Simulation summary

| Crystal | Symmetry | Theory | Result |
|---|---|---|---|
| hexagonal Eu4Mg3H14 | P-62m | r²SCAN | electron mass m* in the basal (ab) plane 1.6 m₀; electron mass parallel to the c-axis 0.69 m₀ |
| Ag3AsSe3 | C2/c | r2SCAN shifted to the HSE06 gap | long-wavelength index of refraction 2.90; high-frequency dielectric constant 8.41; real refractive index (589 nm) 3.54; Δn(λ → ∞) 0.224; double refraction for 589 nm light 0.638; direct absorption edge (α = 1 μm⁻¹) 2.13 eV |
| CuPdTeO6 | C2/c | HSE | magnitude of the largest Cu magnetic moment within atomic spheres 0.80 μB |
| monoclinic Y8Ag2Zn | C2/m | r²SCAN | Vzz at the Ag nucleus -10.2 ×10²¹ V/m²; EFG asymmetry parameter η at the Ag site 0.58; Vzz at the Zn nucleus 0.77 ×10²¹ V/m²; EFG asymmetry parameter η at the Zn site 0.01; magnitude of e²qQ/h at the Zn site 2.26 MHz; highest nuclear quadrupole resonance frequency of zinc 0.679 MHz |
| Fe2RhO6 | P42/mnm | r2SCAN+U | shear modulus μ 88.3 GPa; E-modulus 231 GPa; Poisson's ratio 0.31; volumetric mass density 5.64 g cm⁻³; bulk modulus −V(∂P/∂V) 200 GPa; elastic anisotropy (universal index) 1.6 |
| orthorhombic BaAg3Sn | Imma | r²SCAN | Vzz at the Ba nucleus 5.32 ×10²¹ V/m²; EFG asymmetry parameter η at the Ba site 0.37; magnitude of e²qQ/h at the Ba site 30.4 MHz; highest nuclear quadrupole resonance frequency of barium 15.5 MHz; Vzz at the Sn nucleus 7.01 ×10²¹ V/m²; EFG asymmetry parameter η at the Sn site 0.98 |
| tetragonal Li2Sc2IrPdSn2 | P-4m2 | r²SCAN | theoretical band gap 0.00 eV |
| monoclinic Cs6I2Br3 | C2/m | r2SCAN+rVV10 | average net Bader charge per Cs atom 0.77 e; average net Bader charge per I atom -0.83 e; average net Bader charge per Br atom -0.85 e |